formula; space group; functional; result
BaPt2BiSb; P21/m; r²SCAN+rVV10; "Pt–Sb nearest-neighbor distance 2.68 Å; Pt–Bi nearest-neighbor distance 2.77 Å; Ba–Pt nearest-neighbor distance 3.25 Å"
Nb2MoRu5B2; P4/mbm; r²SCAN; "Ru–B nearest-neighbor distance 2.16 Å; Mo–Ru nearest-neighbor distance 2.62 Å; Nb–B nearest-neighbor distance 2.69 Å"
RhTi2S4; C2/m; r²SCAN; "Rh–S nearest-neighbor distance 2.41 Å; Ti–S nearest-neighbor distance 2.41 Å"
TiCrIr2B2; P-62m; r²SCAN; "minimum B–B interatomic distance 1.73 Å; Cr–B nearest-neighbor distance 2.21 Å; Ir–B nearest-neighbor distance 2.25 Å; Ti–B nearest-neighbor distance 2.42 Å"
LiScGa2Cl6; P21/c; r²SCAN; "Sc–Cl nearest-neighbor distance 2.49 Å; Li–Cl nearest-neighbor distance 2.57 Å; Ga–Cl nearest-neighbor distance 2.97 Å"
Hf2TiRh; P4/mmm; r²SCAN; "Hf–Rh nearest-neighbor distance 2.88 Å; Hf–Ti nearest-neighbor distance 2.88 Å"
FrBO2; R-3c; r²SCAN; "B–O nearest-neighbor distance 1.32 Å; Fr–O nearest-neighbor distance 3.07 Å"
CaMg14Sb; Amm2; r²SCAN; "minimum Mg–Mg interatomic distance 3.10 Å; Mg–Sb nearest-neighbor distance 3.14 Å; Ca–Sb nearest-neighbor distance 3.16 Å"
La3Ga11; Immm; r²SCAN; "minimum Ga–Ga interatomic distance 2.57 Å; La–Ga nearest-neighbor distance 3.19 Å"
LaPd6Sb3; P1; r²SCAN; "Pd–Sb nearest-neighbor distance 2.60 Å; La–Pd nearest-neighbor distance 3.04 Å"
Li2SnGeBr6; R3; r²SCAN+rVV10; "Ge–Br nearest-neighbor distance 2.59 Å; Li–Br nearest-neighbor distance 2.61 Å; Sn–Br nearest-neighbor distance 2.79 Å"
CaAgScSe3; Cmcm; r²SCAN; "Ag–Se nearest-neighbor distance 2.55 Å; Sc–Se nearest-neighbor distance 2.77 Å; Ca–Se nearest-neighbor distance 2.94 Å"
Sc8Ni2Ru; C2/m; r²SCAN; "Sc–Ni nearest-neighbor distance 2.48 Å; Sc–Ru nearest-neighbor distance 2.74 Å"
NaAgCdF4; Imma; r²SCAN; "Cd–F nearest-neighbor distance 2.19 Å; Na–F nearest-neighbor distance 2.25 Å; Ag–F nearest-neighbor distance 2.28 Å"
Ba2Ga4Al; P21/m; r²SCAN; "minimum Ga–Ga interatomic distance 2.58 Å; Ga–Al nearest-neighbor distance 2.67 Å; Ba–Ga nearest-neighbor distance 3.27 Å"
MgNiAl4O8; R3m; r²SCAN+U; "Al–O nearest-neighbor distance 1.82 Å; Mg–O nearest-neighbor distance 1.91 Å; Ni–O nearest-neighbor distance 2.00 Å"
CeAmIn6; P4/mmm; r²SCAN; "Am–In nearest-neighbor distance 3.29 Å; minimum In–In interatomic distance 3.29 Å; Ce–In nearest-neighbor distance 3.31 Å"
MnRh2Te4; Fd-3m; r²SCAN+rVV10; "Rh–Te nearest-neighbor distance 2.66 Å; Mn–Te nearest-neighbor distance 2.69 Å"
ZrIrCuSn; F-43m; r²SCAN; "Ir–Sn nearest-neighbor distance 2.80 Å; Zr–Cu nearest-neighbor distance 2.80 Å; Zr–Ir nearest-neighbor distance 2.80 Å"
Tc2O7; Pbca; r²SCAN+rVV10; Tc–O nearest-neighbor distance 1.67 Å
K2VSe2S; P-1; r²SCAN+rVV10; "V–S nearest-neighbor distance 2.22 Å; V–Se nearest-neighbor distance 2.27 Å; K–S nearest-neighbor distance 3.24 Å"
ScIn2Al; P4/mmm; r²SCAN; "minimum In–In interatomic distance 3.08 Å; Sc–Al nearest-neighbor distance 3.08 Å"
NbPd8Cu2; C2/m; r²SCAN; "Pd–Cu nearest-neighbor distance 2.65 Å; Nb–Pd nearest-neighbor distance 2.68 Å"
Fe3(HPO4)4·4H2O; P21/c; r²SCAN+U; "H–O nearest-neighbor distance 0.97 Å; P–O nearest-neighbor distance 1.52 Å; Fe–O nearest-neighbor distance 1.93 Å"
SiH3F; P21/c; r²SCAN+rVV10; "Si–H nearest-neighbor distance 1.47 Å; Si–F nearest-neighbor distance 1.62 Å"
CeZrV2O6; R3; r²SCAN+U; "V–O nearest-neighbor distance 2.00 Å; Zr–O nearest-neighbor distance 2.08 Å; Ce–O nearest-neighbor distance 2.31 Å"
ordered Ba1.5Sr0.5Pd; C2/m; r²SCAN+rVV10; "Sr–Pd nearest-neighbor distance 3.07 Å; Ba–Pd nearest-neighbor distance 3.09 Å"
Y4InSn3; Pmm2; r²SCAN; "In–Sn nearest-neighbor distance 2.94 Å; minimum Sn–Sn interatomic distance 3.01 Å; Y–Sn nearest-neighbor distance 3.10 Å; Y–In nearest-neighbor distance 3.15 Å"
ordered Ta0.5Nb0.5Ir3; P4/mmm; r²SCAN; "minimum Ir–Ir interatomic distance 2.76 Å; Nb–Ir nearest-neighbor distance 2.76 Å; Ta–Ir nearest-neighbor distance 2.76 Å"
LaNi5In7; Imm2; r²SCAN; "Ni–In nearest-neighbor distance 2.62 Å; La–In nearest-neighbor distance 3.06 Å"
Tl2TcI2Br4; C2/m; r²SCAN+rVV10; "Tc–Br nearest-neighbor distance 2.51 Å; Tc–I nearest-neighbor distance 2.74 Å; Tl–Br nearest-neighbor distance 3.44 Å"
Sc5Pt2; Ibam; r²SCAN; Sc–Pt nearest-neighbor distance 2.65 Å